Calculated properties

Ba₃As₂S₈ (R3̄m) | r2SCAN+rVV10 | energy separation ΔE to the next valence band 0.01 eV
Ce₂Tc₂Ge₂C (C2/m) | r²SCAN | occupied Ge 4s band center relative to the Fermi level -8.86 eV | 4p orbital population per Ge atom (occupied states) 2.8 | occupied Ge 4p band center relative to the Fermi level -2.84 eV | 2p orbital population per C atom (occupied states) 3.0 | occupied C 2p band center relative to the Fermi level -3.79 eV
Na₆GeI₈ (Fm3̄m) | r2SCAN+rVV10 | electron DOS mass m_de 1.4 mₑ | effective density of states in the conduction band at 300 K 4e+19 cm^-3 | energy separation to the next conduction band 0.63 eV | m_h* 2.1 mₑ | valence band DOS mass 7.2 mₑ | effective density of states at the valence band edge at 300 K 4.8e+20 cm^-3
C₇H₇NO₃S (P1̄) | r2SCAN+rVV10 | hull distance 417 meV atom⁻¹ | cohesive energy of the solid 4.70 eV/atom | ρ 1.68 g/cm³
NbIr2Cu (I4/mmm), 193Ir Mössbauer spectrum | r²SCAN | iridium isomer shift referenced to metallic iridium 0.73 mm/s
barium calcium palladium silicide (BaCaPdSi₃) (Fmmm) | r²SCAN | ρλ figure of merit along the worst transport axis 64.8 ×10⁻¹⁶ Ω m²
La₂Ir₃GaAl₄ intermetallic (P4̄m2) | r²SCAN | PDOS(E_F) of lanthanum 5d orbitals per eV per atom of La 0.83 | PDOS(E_F) of lanthanum 4f orbitals per eV per atom of La 0.10 | PDOS(E_F) of iridium 5d orbitals per eV per atom of Ir 0.59 | PDOS(E_F) of gallium 4s orbitals per eV per atom of Ga 0.061 | PDOS(E_F) of gallium 4p orbitals per eV per atom of Ga 0.27 | PDOS(E_F) of aluminum 3p orbitals per eV per atom of Al 0.51
P2TeSe6 (R3) | r2SCAN+rVV10 | C11 55.9 GPa | C12 20.3 GPa | C13 5.8 GPa | C33 25.7 GPa | C44 7.8 GPa | C14 -0.5 GPa